Simulation summary

When As1 Sc3 Te1 (Pnma) is calculated with r²SCAN, the calculated energy gap is 0.00 eV. We ran r²SCAN+rVV10 on Cd30 Se32 Ti1 (P-43m) and found that its calculated energy gap is 1.07 eV. When La5YIr3 (Cm) is calculated with r²SCAN, the mass per unit volume is 7.86 g/cc, the E_compound − E_competing phases is 28 meV atom⁻¹, the atomization energy per atom is 5.68 eV atom⁻¹ and the density of states at the Fermi level is 0.98 per eV per atom. When Cs1 Sc3 Te4 (R-3m) is calculated with r²SCAN+rVV10, the net magnetization is 0.00 μB per atom. When the (031) Al1 Cu3 Ho3 Si2 surface (Amm2) is calculated with r²SCAN, the surface energy per unit area is 1.52 J m⁻². When NaLuF4 (P3) is calculated with r²SCAN, the calculated energy gap is 7.95 eV. When Mo6 Ni16 Si7 (Fm-3m) is calculated with r²SCAN, the shear modulus G is 104 GPa and the E is 273 GPa. When Ba2 N1 Nb2 O5 (P4/mmm) is calculated with PBEsol, the surface energy of the most stable facet and termination is 0.64 J m⁻² and the work function Φ for the most stable facet and termination is 1.23 eV.